Simulation summary

## CdSiF6 (R-3, No. 148)
r²SCAN+D4+SOC results
remark: doubtful
mh* (harmonic average over directions): 2.581 mₑ

## Cs2Cd2SSe2 (C2/m, No. 12)
r2SCAN meta-GGA results
remark: doubtful
mh* (harmonic average over directions): 0.816 mₑ

## NbSbP2O10 (P4mm, No. 99)
AK13 results
remark: doubtful
mh* (harmonic average over directions): 3.169 mₑ

## RbGaGeBr2Cl4 (C2, No. 5)
GGA-PBEsol results
mh* (harmonic average over directions): 3.546 mₑ
max. Γ phonon freq. (computed cell): 260.3 1/cm

## LiPbF3 (R3m, No. 160)
GGA-PBEsol results
mh* (harmonic average over directions): 1.362 mₑ
single-crystal elastic constant C11: 94.84 GPa
single-crystal elastic constant C12: 29.67 GPa
single-crystal elastic constant C13: 13.75 GPa
single-crystal elastic constant C33: 69.27 GPa

## H2AlI5 (P1)
SG4 results
remark: doubtful
mh* (harmonic average over directions): 3.221 mₑ

## CsRbLi4Sb2 (Pmm2, No. 25)
TASK results
remark: doubtful
mh* (harmonic average over directions): 0.483 mₑ

## Cu2In2STeSe2 (C2, No. 5)
r2SCAN meta-GGA results
remark: doubtful: the gap is so narrow that the bands may be inverted
mh* (harmonic average over directions): 0.356 mₑ

## BeMg3Se2Te2 (Pmm2)
r2SCAN meta-GGA results
remark: doubtful
mh* (harmonic average over directions): 0.509 mₑ

## MgHg2BeZn2S6 (Cm, No. 8)
r2SCAN meta-GGA results
mh* (harmonic average over directions): 0.505 mₑ
max. Γ phonon freq. (computed cell): 527.6 1/cm
enthalpy of mixing ΔH_mix from the Cm end members MgHg2Zn3S6 and MgHg2Be3S6: 10.83 meV atom⁻¹

## GaAlTe2 (P-6m2, No. 187)
DFT-LDA results
remark: doubtful: the gap is so narrow that the bands may be inverted
mh* (harmonic average over directions): 0.208 mₑ

## RbAgSi2 (P4/mmm, No. 123)
r2SCAN meta-GGA results
mh* (harmonic average over directions): 0.627 mₑ

## Cd5ZnS3Se3 (R3, No. 146)
GGA-PBEsol results
mh* (harmonic average over directions): 0.236 mₑ

## CsRbBr4 (C2/m, No. 12)
SG4 results
remark: doubtful
mh* (harmonic average over directions): 0.964 mₑ

## NaAgTe (P63/mmc, No. 194)
GGA-PBEsol results
remark: doubtful: the gap is so narrow that the bands may be inverted
mh* (harmonic average over directions): 0.061 mₑ

## InGaSSe (Cm, No. 8)
r²SCAN+D3(BJ) results
mh* (harmonic average over directions): 0.370 mₑ